Calculated properties

crystal  symmetry  system  theory  remark  result
Li₂LaScTe₄  #10  -  r2SCAN meta-GGA  -  ρ 5.029 g/cm³; nearest-neighbor distance averaged over all atoms 3.026 angstrom; a-axis lattice constant 7.481 angstrom; b-axis lattice constant 4.367 angstrom; lattice parameter c 7.595 angstrom; β (conventional cell) 109.6 degrees
Pb2MgSSe2  Imm2  -  r2SCAN meta-GGA  -  ρ 6.793 g/cm³; nearest-neighbor distance averaged over all atoms 2.834 angstrom; a-axis lattice constant 4.091 angstrom; b-axis lattice constant 5.957 angstrom; lattice parameter c 12.61 angstrom; mean bond length between the Mg site and its 6 nearest neighbours 2.810 angstrom
ordered Mg₀.₅Zn₀.₅S₀.₅Se₀.₅  #123  -  r2SCAN meta-GGA  -  ρ 4.551 g/cm³; nearest-neighbor distance averaged over all atoms 2.617 angstrom; a-axis lattice constant 3.702 angstrom; lattice parameter c 5.345 angstrom; mean bond length between the Zn site and its 6 nearest neighbours 2.636 angstrom
NbMo4Si  Amm2  -  r2SCAN meta-GGA  -  ρ 9.068 g/cm³; nearest-neighbor distance averaged over all atoms 2.687 angstrom; a-axis lattice constant 3.238 angstrom; b-axis lattice constant 4.333 angstrom; lattice parameter c 13.18 angstrom; average bond length from Nb to its 14 closest atoms 2.911 angstrom
InBN₂  #115  -  r2SCAN meta-GGA  -  ρ 6.361 g/cm³; nearest-neighbor distance averaged over all atoms 1.784 angstrom; average bond length from B to its 4 closest atoms 1.674 angstrom; average bond length from In to its 4 closest atoms 2.114 angstrom
YHf₂  #166  -  r2SCAN meta-GGA  -  ρ 9.746 g/cm³; nearest-neighbor distance averaged over all atoms 3.136 angstrom; a-axis lattice constant 3.313 angstrom; lattice parameter c 23.97 angstrom; mean bond length between the Hf site and its 12 nearest neighbours 3.268 angstrom
SSe₂  #92  -  r2SCAN meta-GGA  -  ρ 3.941 g/cm³; nearest-neighbor distance averaged over all atoms 2.491 angstrom; a-axis lattice constant 6.696 angstrom; lattice parameter c 7.143 angstrom; mean bond length between the S site and its 4 nearest neighbours 2.512 angstrom
GaAl₄BN₆  #8  -  r2SCAN meta-GGA  -  ρ 3.856 g/cm³; nearest-neighbor distance averaged over all atoms 1.787 angstrom; a-axis lattice constant 15.83 angstrom; b-axis lattice constant 3.042 angstrom; lattice parameter c 4.873 angstrom; β (conventional cell) 90.38 degrees
HfVSe₃Te  #156  -  rVV10  -  ρ 6.693 g/cm³; nearest-neighbor distance averaged over all atoms 2.661 angstrom; a-axis lattice constant 3.703 angstrom; lattice parameter c 12.41 angstrom; mean bond length between the V site and its 6 nearest neighbours 2.580 angstrom
MgAgNiAl  #216  -  r2SCAN meta-GGA  -  ρ 6.167 g/cm³; nearest-neighbor distance averaged over all atoms 2.671 angstrom; a-axis lattice constant 6.168 angstrom; mean bond length between the Ag site and its 8 nearest neighbours 2.671 angstrom
ZnCd₅Se₆  #157  -  r2SCAN meta-GGA  -  ρ 5.494 g/cm³; nearest-neighbor distance averaged over all atoms 2.571 angstrom; a-axis lattice constant 7.414 angstrom; lattice parameter c 6.993 angstrom; average bond length from Cd to its 4 closest atoms 2.655 angstrom; average bond length from Zn to its 4 closest atoms 2.469 angstrom
NbRh₂Al  #123  -  r2SCAN meta-GGA  -  ρ 9.364 g/cm³; nearest-neighbor distance averaged over all atoms 2.625 angstrom; a-axis lattice constant 2.884 angstrom; lattice parameter c 6.946 angstrom; mean bond length between the Nb site and its 12 nearest neighbours 2.824 angstrom
LaNaS₂  #160  -  HSE06 hybrid DFT  -  ρ 3.549 g/cm³; nearest-neighbor distance averaged over all atoms 2.910 angstrom; a-axis lattice constant 4.168 angstrom; lattice parameter c 21.09 angstrom; mean bond length between the Na site and its 7 nearest neighbours 3.163 angstrom
Nb₆C₂O₃N  #8  -  r2SCAN meta-GGA  -  ρ 7.555 g/cm³; nearest-neighbor distance averaged over all atoms 2.088 angstrom; a-axis lattice constant 10.59 angstrom; b-axis lattice constant 5.920 angstrom; lattice parameter c 5.131 angstrom; β (conventional cell) 118.4 degrees
TiNi6Cd  P4/mmm  -  r2SCAN meta-GGA  -  ρ 8.900 g/cm³; nearest-neighbor distance averaged over all atoms 2.522 angstrom; a-axis lattice constant 3.633 angstrom; lattice parameter c 7.245 angstrom; mean bond length between the Ti site and its 12 nearest neighbours 2.527 angstrom
In₂Si  #140  -  r2SCAN meta-GGA  -  ρ 6.241 g/cm³; nearest-neighbor distance averaged over all atoms 2.909 angstrom; a-axis lattice constant 7.137 angstrom; lattice parameter c 5.385 angstrom; mean bond length between the Si site and its 2 nearest neighbours 2.692 angstrom
Zn₂SCl₂  #164  -  HSE06+D3  -  ρ 4.007 g/cm³; nearest-neighbor distance averaged over all atoms 2.476 angstrom; a-axis lattice constant 3.562 angstrom; lattice parameter c 8.817 angstrom; mean bond length between the Zn site and its 6 nearest neighbours 2.494 angstrom
ordered Mg₀.₂₅Cd₀.₅Zn₀.₂₅S  #160  -  HSE06 hybrid DFT  -  ρ 3.933 g/cm³; nearest-neighbor distance averaged over all atoms 2.447 angstrom; a-axis lattice constant 4.038 angstrom; lattice parameter c 39.73 angstrom; mean bond length between the S site and its 4 nearest neighbours 2.478 angstrom
GeZr₃C₃Sn  #25  -  r²SCAN+rVV10  -  ρ 5.548 g/cm³; nearest-neighbor distance averaged over all atoms 2.224 angstrom; a-axis lattice constant 3.526 angstrom; b-axis lattice constant 3.632 angstrom; lattice parameter c 11.71 angstrom; average Zr-site bond length (first coordination sphere) 2.185 angstrom
phi-AgIn2  I4/mcm  -2% biaxial strain in the (001) plane  r2SCAN meta-GGA  -  ρ 8.482 g/cm³; nearest-neighbor distance averaged over all atoms 2.926 angstrom
BaSr₅SO₃Te₂  #8  -  HSE06 hybrid DFT  -  ρ 4.806 g/cm³; nearest-neighbor distance averaged over all atoms 2.701 angstrom; a-axis lattice constant 19.08 angstrom; b-axis lattice constant 3.985 angstrom; lattice parameter c 8.279 angstrom; β (conventional cell) 90.94 degrees
SrPbSO₆  #149  -  r2SCAN meta-GGA  -  ρ 5.803 g/cm³; nearest-neighbor distance averaged over all atoms 1.835 angstrom; a-axis lattice constant 5.180 angstrom; lattice parameter c 5.207 angstrom; mean bond length between the Sr site and its 6 nearest neighbours 2.532 angstrom
NbV₂Al₃  #12  -  r2SCAN meta-GGA  -  ρ 5.101 g/cm³; nearest-neighbor distance averaged over all atoms 2.667 angstrom; a-axis lattice constant 9.022 angstrom; b-axis lattice constant 3.869 angstrom; lattice parameter c 5.565 angstrom; β (conventional cell) 112.5 degrees
MgVFe₄  #216  -  r2SCAN meta-GGA  doubtful  ρ 6.175 g/cm³; nearest-neighbor distance averaged over all atoms 2.550 angstrom; a-axis lattice constant 6.849 angstrom; mean bond length between the V site and its 16 nearest neighbours 2.872 angstrom